GeHfPd in Pnma, orthorhombic, (001) face by r2SCAN meta-GGA -> surface formation energy 1.92 J m-2